According to DFT (PBEsol), Li8GeO6 [R-3] (-0.8% (0001) biaxial strain) has a strain normal to the (0001) plane of 0.504 %.